[DFT-PBEsol] cobalt aluminide [#221], randomly distributed Al vacancies, 6.1 per 100 lattice sites, or 12% of the Al sites, begun with parallel moments (remark: not fully relaxed): typical Al–Al nearest-neighbor distance = 2.76 Å, typical nearest-neighbor distance from Al to Co = 2.40 Å, typical Co–Co nearest-neighbor distance = 2.74 Å